Computed values

According to HSE06, scheelite-type BaWO4 (I41/a) (+2.25% shear strain between [001] and [110]) has a mean distance to the nearest neighbour of 1.941 Å, a shortest distance from W to its first shell of neighbours of 1.782 Å and a longest distance from W to its first shell of neighbours of 1.784 Å. According to r2SCAN, Co₅Pd₃ (No. 160) (5 GPa) has a volume of 12.3 Å³ per atom. According to r2SCAN, TaNb6Co6 (R-3m) (-0.75% biaxial strain in the (10-10) plane) has a density of states within about 0.4 eV of the Fermi level of 0.979 states/eV per atom, an energy relative to the unstrained cell of 2.350 meV/atom and a mean in-plane stress, positive in tension of -3.414 GPa. According to OFR2, K₂PdS₂ (No. 36) (remark: doubtful) has a hole mass (harmonic mean over directions) of 1.662 m_e. At the PBEsol level, GaBN2 (R3m) (remark: without LO-TO splitting) shows a highest zone-center phonon of 1168 cm⁻¹. At the r2SCAN level, MgYAu2 (P63/mmc) shows a density of 10.02 g/cm³, a mean distance to the nearest neighbour of 2.846 Å, a lattice constant a of 4.629 Å, a lattice constant c of 9.060 Å and a mean distance from the Au site to its 11 nearest neighbours of 2.983 Å. At the PET-OMat-S (machine-learned potential) level, BAl₃SbAs₃ (No. 156) shows a bulk modulus of 67 GPa. At the PBEsol level, PbSn₂HgSe₄ (No. 74) (Imma site ordering, fraction of unlike pairs = 46%) shows a calculated band gap of 0.00 eV. At the TM level, AgHg₂ScSe₂S₂ (No. 1) (remark: doubtful: it includes the strain energy of another functional's geometry) shows a formation energy of -0.53 eV per atom. At the PBEsol level, RuNi2Pt2Pd (I-4m2) shows a density of states within about 0.4 eV of the Fermi level of 1.486 states/eV per atom, a spin polarisation near the Fermi level of -8.55 % and a largest spin moment on one atom of 0.316 μB. At the SCAN level, Mg₂CuInS₄ (No. 121) (remark: doubtful: it includes the strain energy of another functional's geometry) shows a formation energy of -1.15 eV per atom. According to r2SCAN+rVV10, PbSnS2 (Amm2) (+1% biaxial strain in the (001) plane) has an electron effective mass of 0.22 electron masses. According to LDA, Co3Ni (P-6m2) (+1% biaxial strain in the (0001) plane) has a magnetic moment of 1.31 μB per atom. According to r2SCAN, Al₃B₄N₇ (No. 160) has a volume of 7.9 Å³ per atom. According to r2SCAN+D3(BJ), Hf₂SnS₄Te₂ (No. 156) (biaxially strained by -1.6% in the (0001) plane) has a strain normal to the (0001) plane of 0.803 %. At the r2SCAN level, YFeC₂ (No. 9) shows a density of 5.851 g/cm³, a mean distance to the nearest neighbour of 1.830 Å, a lattice constant a of 5.174 Å, a lattice constant b of 5.184 Å, a lattice constant c of 7.267 Å and a β of the conventional cell of 100.6 °. At the rev-vdW-DF2 level, AuCl₃ (No. 14) (+3% shear deformation between [001] and [010]) shows a median energy of the optical transitions of 3.807 eV, an energy relative to the unstrained cell of 0.856 meV/atom and a shear stress of 0.349 GPa. At the MS-PBEl level, Ni₉InSn₂ (No. 123) (remark: doubtful) shows a volume of 12.6 Å³ per atom. According to PBEsol, Pb3TaHf2O9 (P-3m1) has a density of states within about 0.4 eV of the Fermi level of 0.304 states/eV per atom. At the WC level, BaZn₂ (No. 74) shows a density of states within about 0.4 eV of the Fermi level of 0.684 states/eV per atom. At the HSE06 level, Ta₅Hf₄Ni (No. 123) shows a calculated band gap of 0.00 eV. According to r2SCAN, Mn₄FePtNi₄ (No. 99) has a lattice constant a of 2.881 Å, a lattice constant c of 15.25 Å, a density of 9.251 g/cm³ and a mean distance to the nearest neighbour of 2.522 Å. At the SevenNet-l3i5 (machine-learned potential) level, Co2NiO3 (P-3m1) (remark: not the ground state; doubtful: it relaxed to a cell whose proportions differ from the given one's by over 8%) shows a volume of 9.7 Å³ per atom. According to rev-vdW-DF2, NiRe₂O₈ (No. 147) (120° spiral spin structure) has a magnetic moment of 0.00 μB per atom.